{"formula": "Cs2C7N10", "sg": "P1", "xc": "r2SCAN+rVV10", "cell volume per atom [Å3/atom]": 14.6}
{"formula": "Li4Cr3Mo5O16", "sg": "Cm", "xc": "r2SCAN+U", "cell volume per atom [Å3/atom]": 10.7}